Calculations on the etch step (*O)2SiF2 + HF(g) + MeOH(g) → (*O)SiF3 + *OH + CH3OH(g) (HF breaking the Si-O back bond, with MeOH as the proton's relay) on geminal-silanol-terminated α-quartz SiO2(0001) (9.7 OH nm⁻²) (in-plane cell area of 1.44 nm²) with RPBE//r2SCAN+rVV10 (remark: not checked against measurements) yield an energy change on co-adsorbing the two unreacted molecules (negative means bound) of -0.76 eV, an overall reaction energy (isolated reactants to isolated products) of 0.40 eV, a rxn energy (sep. reactants → sep. products, best site found) of 0.12 eV and an E(adsorbed products) − E(separated reactants) of 0.48 eV.